{"compound": "perovskite KNbO3", "system": "(001) film at 0% biaxial strain, space group R3m, pseudocubic axes a ≤ b", "method": "PBEsol on r2SCAN+rVV10 geometries", "remark": "not checked against measurements", "average BEC of K along a [e]": 1.16, "⟨Z*bb⟩ of K [e]": 1.16, "Born effective charge along c averaged over all K ions [e]": 1.16, "average BEC of Nb along a [e]": 7.99, "⟨Z*bb⟩ of Nb [e]": 7.99, "Born effective charge along c averaged over all Nb ions [e]": 7.97}
{"compound": "perovskite-structured KTaO₃", "system": "stress-free, space group Pm-3m, pseudocubic axes a ≤ b ≤ c", "method": "PBEsol on r2SCAN+rVV10 geometries", "remark": "not checked against measurements", "average BEC of K along a [e]": 1.15, "⟨Z*bb⟩ of K [e]": 1.15, "Born effective charge along c averaged over all K ions [e]": 1.15, "average BEC of Ta along a [e]": 8.75, "⟨Z*bb⟩ of Ta [e]": 8.75, "Born effective charge along c averaged over all Ta ions [e]": 8.75}